Simulation summary

Formula; Symmetry; Method; Result
orthorhombic Ca-Ga-Sn compound Ca4GaSn3; Pmm2; DFT-r2SCAN; "interband contribution to ε_2 at 0.5 eV 6.6; interband contribution to ε_2 at 0.75 eV 6.6; interband contribution to ε_2 at 1 eV 6.3; interband contribution to ε_2 at 1.25 eV 11; interband contribution to ε_2 at 1.5 eV 13; interband contribution to ε_2 at 2 eV 14"
rhombohedral B6 Cl1 K3 O10; R3m; DFT-r2SCAN; "bulk modulus divided by modulus of rigidity 1.54; longitudinal acoustic velocity 6.62 km s⁻¹; transverse acoustic velocity 3.90 km s⁻¹; average sound speed v_avg 4.33 km s⁻¹; Debye temperature (Θ_D) 548 K; κ_min 1.5 W m⁻¹ K⁻¹"
orthorhombic Sc4 Se3 Te1; Pmmm; DFT-r2SCAN; DOS at E_F 0.61 per eV per atom
monoclinic thallium selenide (Tl2Se3); C2/c; r²SCAN+rVV10 shifted to the HSE06 gap; "refractive index along the b axis at 589 nm 3.92; refractive index (589 nm, 30° from c) 4.39; refractive index for 589 nm light polarised at an angle of 50° to the a-axis 6.71"